gaseous SiOClBr, name: bromochlorooxosilicon by ωB97X-D3(BJ) → vibrational zero-point energy 0.189 eV
2×1 reconstruction of Si(100) with one OH and one H coadsorbed on each dimer and OH at the same end of every dimer in a row, reaction OH* + BuSH → SBu* + H2O (BuSH = butanethiol), lateral cell area: 1.18 nm² by ωB97M-V//r²SCAN+rVV10 (remark: not checked against measurements) → reaction energy to the adsorbed products, relative to the separated reactants -0.65 eV, reaction energy from the separated reactants to the separated products -0.12 eV, reaction energy from the separated reactants to the separated products, with the surface annealed -0.24 eV, product desorption energy 0.53 eV
bilayer-stepped 4H-SiC(0001), otherwise H-saturated, reaction SiF4(g) → SiF3* + F* (dissociative adsorption; SiF3 goes to the C atom and F to the Si atom) at an atom of a step's edge and a top atom bonded to it (bare C and bare Si), 2.62 nm² slab cell by HSE06-D3(BJ)//r²SCAN+rVV10 (remark: r2SCAN+rVV10 missed its lab check on barriers) → barrier height referenced to the adsorbed state 0.07 eV, ETS − E(separated reactants) -0.31 eV, ΔE‡_rev 2.40 eV, effective energy barrier (largest climb from any state to any later state on the path) 0.07 eV
In-Ga-Zn oxide (amorphous, 3:1:1 metal atomic ratio), O atom (bonded to 2 In, 1 Ga and 1 Zn; 3.13 Å from the defect) at an O vacancy holding one H (charge +1; as H on metal; the missing O was bonded to 2 In and 1 Zn; nearest metals In at 1.8 Å, Zn at 1.9 Å, In at 2.1 Å, In at 3.3 Å and Zn at 3.4 Å) by HSE06 on r²SCAN geometries (remark: such values missed their lab check; a learned potential made the glass; includes a lasting rearrangement of the glass) → electric quadrupole coupling constant C_Q of the O-17 nucleus -2.47 MHz
SiGe (F-43m) with Bi on 3.12% of the Si sites (7.3×10²⁰ cm⁻³), ordered alloy, periodic array of neutral dopants, at the undoped r2SCAN lattice by r2SCAN (remark: not checked against measurements) → direction-averaged linear strain of the lattice at zero stress 0.386 %, fractional lattice constant change divided by dopant number density 5.27 Å³, computed strain-induced band-gap shift (dopant lattice strain only) 0.018 eV
reaction 15/2 Cu(s) + Si2H6(g) → 1/2 Cu15Si4(s) + 3 H2(g) by r²SCAN+rVV10//rev-vdW-DF2 (remark: not checked against measurements) → E_elec(products) − E_elec(reactants) -1.32 eV, free energy change of the reaction at 200 °C, 1 bar of each gas -2.47 eV, free energy change of the reaction at 300 °C, 1 bar of each gas -2.68 eV, free energy change of the reaction at 400 °C, 1 bar of each gas -2.89 eV
α-cristobalite SiO2(101) with 4.9 Q³ silanols/nm², surface O atom (bonded to Si, and to Mo of the adsorbate; 0.4 Å below the adsorbate-free surface's top heavy atom) beside the adsorbed product of the step O-H* + Mo(NtBu)2(NMe2)2 → O-Mo(NtBu)2(NMe2)* + HNMe2, adsorbed at a surface density of 0.61 × 10¹⁴ per cm² by PBEsol ΔSCF on r²SCAN+rVV10 geometries (remark: its lab check passed, but had no case like this; the product may have lower forms) → O 1s XPS peak position on a binding-energy scale zeroed at the adsorbate-free surface's vacuum level and calibrated with one measured line 536.65 eV, EB(O 1s) − EB(substrate O 1s) -1.29 eV
HfCl4 adsorbed on hydroxylated monoclinic HfO2(-111), with 2.3 terminal OH, 2.3 bridging OH and 2.3 H2O per nm², coverage 0.76 per nm², intact by RPA@PBEsol//r²SCAN+rVV10 (remark: not checked against measurements; a bond of the surface opens) → electronic adsorption energy ΔE_ads, exothermic negative -2.55 eV
bare m-WO3(001) surface, ordered monolayer of the carboxylic acid C3H6O2 (R-COOH → RCOO* + H*, R = ethyl, H* on a surface anion), packing density 3.69 molecules/nm², 2 per supercell by optB88-vdW on rev-vdW-DF2 geometries (remark: this kind of calculation missed its lab check; such changes were mostly too negative; protons moved, so the layer isn't quite the equation's product) → work function change upon coating (vacuum level shift, no band bending) -2.03 eV
monoclinic ZrO2(-111), hydroxylated (4.5 bridging OH per nm²), reaction O-H* + MoO2Cl2 → O-MoO2Cl* + HCl at a full inhibitor layer of acetic acid (bound by AcOH + OH* → C2H3O2* + H2O; 4.5 per nm²), less one molecule per cell,, 1.33 nm² supercell, gas pressure 10 Pa by transition-state theory on r²SCAN+rVV10 (remark: not checked against measurements; with estimated vibrations) → Arrhenius activation energy for reaction from the adsorbed state (400 °C) 1.39 eV, log10 of the pre-exponential factor for the reaction from the adsorbed state in s⁻¹ at 400 °C 13.2, base-10 logarithm of the unimolecular rate constant from the adsorbed state in s⁻¹ at 400 °C 2.8, log10 of the reaction probability per surface collision at 400 °C -0.3
bare RuAl(110), Cl atom (bonded to Zr, and to Ru of the surface; one of 4 alike) of intact adsorbed ZrCl4, coverage 1.00 per nm² by r²SCAN ΔSCF on r²SCAN+rVV10 geometries (remark: not checked against measurements) → Cl 2p3/2 core-electron binding energy shift (ΔCEBE) relative to Cl bound to Zr in an isolated ZrCl4 molecule once the adsorbate-free substrate's work function is added -2.75 eV, Cl 2p3/2 initial-state shift vs. Zr-bound Cl in ZrCl4(g), adsorbate-free surface work function added -0.31 eV, core-hole screening part of the Cl 2p3/2 CLS relative to Cl bonded to Zr in an isolated ZrCl4 molecule, with the pre-adsorption surface work function added to the binding energy -2.44 eV
single gas-phase pair of neutral Ru and Ba atoms, spin treatment: unrestricted, state: lowest found by scalar-relativistic r²SCAN → S² expectation value at an internuclear distance of 0.35 Å 0.00, S² expectation value at an internuclear distance of 0.4 Å 0.00, S² expectation value at an internuclear distance of 0.45 Å 0.00, S² expectation value at an internuclear distance of 0.5 Å 0.00, S² expectation value at an internuclear distance of 0.6 Å 2.01, S² expectation value at an internuclear distance of 0.7 Å 1.01
wurtzite zinc(II) oxide in #186, Na-Ga pair (Na_Zn–Ga_Zn), charge 0, atom: O with 1 Ga at 1.83 Å, 2 Zn at 1.97 to 1.98 Å and 1 Na at 2.21 Å, 1.8 Å from the defect by PBEsol ΔSCF on r²SCAN geometries (remark: such values missed their lab check) → O 1s binding energy shift with respect to the pristine bulk 0.09 eV
amorphous InGaZnO4, O atom (bonded to 1 In, 1 Ga and 1 Zn; 3.32 Å from the defect) at an O vacancy (charge +2; the missing O was bonded to 1 In, 2 Ga and 1 Zn; nearest metals Ga at 2.3 Å, In at 2.4 Å, Ga at 2.5 Å, Ga at 2.8 Å and Zn at 2.9 Å) by LAK on r²SCAN geometries (remark: such values missed their lab check; a learned potential made the glass) → electric quadrupole coupling constant C_Q of the O-17 nucleus 4.82 MHz
β-Si3N4(0001) with 6.0 OH and 6.0 NH per nm², reaction O-[C3H9Si]* + Ru(EtCp)2 → O-Ru(EtCp)* + [C3H9Si]EtCp (Ru(EtCp)2 = bis(ethylcyclopentadienyl)ruthenium) at a full inhibitor layer of (dimethylamino)trimethylsilane (bound by SiMe3(NMe2) + H* → SiC3H9* + C2H7N; 2.0 per nm²), 1.50 nm² cell, gas at 10 Pa by transition-state theory on optB88-vdW//r²SCAN+rVV10 (remark: not checked against measurements; from a constrained structure, not a true saddle; the final products' energy is unknown; the slab has a lower form; with estimated vibrations) → log10 of the net rate per site in s⁻¹ at 150 °C, ignoring competing reactions -54.2, log10 of the net rate per site in s⁻¹ at 250 °C, ignoring competing reactions -44.0, log10 of the net rate per site in s⁻¹ at 350 °C, ignoring competing reactions -37.2
bare TiN(100) surface, reaction [C2H2N3]* + Ru(tmm)(CO)3 → [C2H2N3]Ru(tmm)(CO)2* + CO (Ru(tmm)(CO)3 = tricarbonyl(trimethylenemethane)ruthenium) at a full inhibitor layer of 1,2,4-triazole (bound by triazole → C2H2N3* + ½ H2; 5.6 per nm²), less one molecule per cell,, lateral cell area: 1.78 nm² by r²SCAN+rVV10 (remark: not checked against measurements; its electronic state is in doubt) → energy of the transition state with respect to the separated reactants 0.76 eV, surface reaction barrier starting from the adsorbed state 1.74 eV, reaction energy to the adsorbed products, relative to the separated reactants 0.28 eV, reaction energy from the separated reactants to the separated products 0.46 eV
single Co atom adsorbed on the pristine β-Mo2N(001) surface by RPBE (remark: the same calculation in r2SCAN+rVV10 missed its lab check on barriers) → minimum activation energy for surface diffusion by hopping 0.794 eV
single gas-phase pair of neutral Si and Re atoms, Si → Re (at rest), vs. E_lab, classical scattering on the repulsive part of V(r), lowest state found by scalar-relativistic r²SCAN (remark: not checked against measurements) → nuclear stopping cross-section εn at an incident energy of 115 eV 103 eV Å², nuclear stopping cross-section εn at an incident energy of 345 eV 190 eV Å², nuclear stopping cross-section εn at an incident energy of 1151 eV 331 eV Å², nuclear stopping cross-section εn at an incident energy of 3452 eV 505 eV Å²
alpha-Al2O3 in R-3c, N on O's site next to interstitial H, charge 0, atom: N with 1 H at 1.02 Å and 4 Al at 1.88 to 2.03 Å, part of the defect by HSE06 ΔSCF on r²SCAN geometries (remark: such values missed their lab check) → N 1s core-level shift with respect to N_O in the -1 charge state 2.70 eV
bare Ru(0001) surface, reaction RuCpEt(CO)2 → C9H9O2Ru* + H* (by C-H scission; RuCpEt(CO)2 = dicarbonyl(cyclopentadienyl)(ethyl)ruthenium) at a full inhibitor layer of butanethiol (bound by BuSH → C4H9S* + ½ H2; 5.7 per nm²), lateral cell area: 1.57 nm² by optB88-vdW//r²SCAN+rVV10 (remark: not checked against measurements; from a constrained structure, not a true saddle; the inhibitors move aside, over an unknown barrier) → energy of the transition state with respect to the separated reactants 5.06 eV, surface reaction barrier starting from the adsorbed state 5.55 eV, change in transition-state energy on inhibition, inhibited minus uninhibited, most favourable site on each surface 7.28 eV
the reaction MoO2F2* + Zn* → MoO2F* + ZnF* on Mo(110) by rev-vdW-DF2 (remark: the saddle is only one stage's, and another may be higher; a lower path, on which other bonds change too, may exist; the barrier may be too low, as DFT didn't follow the whole path; DFT didn't follow the whole path) → Mo–F distance in the transition state, breaking bond 4.01 angstrom, F–Zn distance in the transition state, forming bond 1.79 angstrom, absolute value of the transition-state imaginary frequency, frozen slab 27 cm-1, net adsorbate charge at the transition state from Bader analysis -1.67 e, ΔE_ZPE‡ for the forward reaction -0.03 eV
Al(111) surface carrying 4.8 adsorbed chlorine atoms per nm², with no termination before adsorption, removal of one surface atom as AlCl(g), lateral cell area of 0.83 nm² by rev-vdW-DF2//r²SCAN+rVV10 (remark: not checked against measurements; a rebuilt layer, which a real surface needn't reach; an upper bound) → minimum removal energy over the sites sampled, any ligands coming from the surface 2.21 eV
amorphous indium gallium oxide with an atomic In:Ga ratio of 3:1, Ga atom (neighbours O at 1.86, 1.89 and 1.89 Å; H at 1.53 Å; nearest metal In at 3.00 Å; 1.53 Å from the defect) at an O vacancy holding two H (charge 0; as two H on metals; the missing O was bonded to 1 In and 2 Ga; nearest metals Ga at 1.8 Å, In at 2.2 Å, Ga at 2.5 Å, Ga at 2.9 Å and Ga at 3.5 Å) by r2SCAN (remark: such values missed their lab check; a learned potential made the glass) → ⁷¹Ga quadrupole coupling C_Q (eQV_zz/h) -33.3 MHz, electric-field-gradient (EFG) asymmetry η 0.25
In-Ga-Zn oxide (amorphous, 1:2:1 metal atomic ratio), Ga atom (neighbours O at 1.86, 1.87, 1.88 and 1.93 Å; nearest metal Ga at 2.89 Å; 2.59 Å from the defect) at an O vacancy (charge +2; the missing O was bonded to 1 In and 2 Ga; nearest metals Ga at 2.0 Å, In at 2.4 Å, Ga at 2.6 Å, Zn at 2.6 Å and In at 3.2 Å) by r²SCAN ΔSCF (remark: not checked against measurements; a learned potential made the glass; includes a lasting rearrangement of the glass; without the cell's charged background, about 0.2 eV higher per unit of positive charge) → ΔEB(Ga 2p) with respect to the pristine-film Ga average 0.54 eV
surface dissociation step CH3CCHCCH2* + * → CH2CCHCCH2* + H* on Al/Ni-terminated NiAl(110) by rev-vdW-DF2 → C–H distance in the transition state, breaking bond 1.71 angstrom, absolute value of the transition-state imaginary frequency, frozen slab 763 cm-1, net adsorbate charge at the transition state from Bader analysis -1.93 e, ΔE_ZPE‡ for the forward reaction -0.15 eV
the aqueous equilibrium [Pt(OH)3(H2O)3]⁺ ⇌ [Pt(OH)4(H2O)2] + H⁺ by PBE0-D3(BJ)/SMD//B3LYP-D4 with no outer waters and a literature proton hydration energy (remark: the same calculation in ωB97M-V/SMD missed its lab check; the method's mean absolute error on like measurements is 4.1 log units) → pK_a at 25 °C 2.8
FeSi-type RuSi in P213, C on Si's site by HSE06 → closest carbon–ruthenium distance, charge state 0 2.10 angstrom, C displacement from the ideal lattice site, charge state 0 0.26 angstrom
the gas-phase reaction NbBr4 → NbBr3 + Br by a collision-limit estimate on CCSD(T)//PBE0-D3(BJ) (remark: not checked against measurements) → log₁₀ of the upper-bound high-pressure-limit rate coefficient in s⁻¹ at 200 °C -19.7, log₁₀ of the upper-bound high-pressure-limit rate coefficient in s⁻¹ at 300 °C -13.2, log₁₀ of the upper-bound high-pressure-limit rate coefficient in s⁻¹ at 400 °C -8.6
gaseous Ga(OSiMe3)3 by PBE0-D3(BJ) → Ga-O bond length (central atom to ligand) 1.755 angstrom, partial charge on the central Ga from IAO population analysis 1.24 e, Bader charge of the central Ga atom 1.92 e
bare W(110) surface, dicarbonyl(methylcyclopentadienyl)(nitrosyl)molybdenum adsorbed on a full inhibitor layer of acetylacetone (enol) (bound by Hacac → C5H7O2* + ½ H2; 2.7 per nm²), lateral cell area: 1.48 nm² by transition-state theory on optB88-vdW//r²SCAN+rVV10 (remark: not checked against measurements; with estimated vibrations) → kB T² d ln k_des/dT for molecular desorption at 250 °C 0.59 eV, log10 of the rate coefficient for molecular desorption in s⁻¹ at 150 °C 10.9, log10 of the rate coefficient for molecular desorption in s⁻¹ at 250 °C 12.2
platinum indium arsenide (Pt8In2As) in #123, r2SCAN-optimized geometry by r2SCAN → mean Fermi velocity vF 4.37 ×10⁵ m/s
V_Sn point defect in a suspended SnO monolayer by rev-vdW-DF2 (remark: such values missed their lab check) → (1-/2-) defect level above the top of the valence band 1.55 eV, (1-/2-) defect level below the bottom of the conduction band 1.49 eV, (-1/-2) charge transition level relative to the vacuum level -4.03 eV